Compound, Symmetry, Case, measured, Method, Remark, Result
CuCdAlS3, "Cm, no. 8", -, -, PET-OMAD-S (machine-learned potential), -, B0 75 GPa
Be3HgS4, Cmmm, -, -, PET-OMat-S (machine-learned potential), -, minimum optical phonon frequency ω_min at the Γ point (imaginary modes negative) -324.6 cm^-1
Nb4VN5, Amm2, -, -, MACE-MPA-0 (machine-learned potential), -, B0 355 GPa
TaPdCu4, F-43m, -, -, BLYP, -, average volume per atom 14 Å³/atom
BeZn4S4Te, R3m, -, -, PET-MAD-S 1.6 (machine-learned potential), -, minimum optical phonon frequency ω_min at the Γ point (imaginary modes negative) 41.32 cm^-1
Ga3AlBP5, "R3m, no. 160", "under uniaxial strain of -2.25% in the [11-20] direction, other dimensions fixed", -, r²SCANh, -, calculated minimum direct band gap 1.559 eV; strain energy 5.490 meV atom⁻¹; uniaxial stress σ (positive in tension) -4.300 GPa
InZrCu4, "F-43m, no. 216", -, -, HSE06, without LO-TO splitting, maximum zone-center phonon frequency (no LO-TO splitting) 290 cm^-1
Ba2MgS2Cl2, "I4/mmm, no. 139", -, -, r2SCAN, -, enthalpy of formation -2.4 eV/atom
ordered Ge0.625Si0.375, "Cm, no. 8", "+2% biaxial strain parallel to (010), zero out-of-plane strain", -, HSE06, without LO-TO splitting, maximum zone-center phonon frequency (no LO-TO splitting) 402 cm^-1
Mg3Ga2O6, "R3m, no. 160", -0.8% isotropic strain within the (0001) plane, -, r²SCANh, -, calculated bandgap energy 4.2 eV
InS, "R3m, no. 160", -3.6% isotropic strain within the (0001) plane, "unstrained InS (β, orthorhombic): smallest direct gap = 2.58 eV", LDA+SOC, -, calculated minimum direct band gap 1.230 eV
Sr2CrNbO6, C2/m, at 2 GPa, -, PBEsol, not the ground state, minimum optical phonon frequency ω_min at the Γ point (imaginary modes negative) 43.15 cm^-1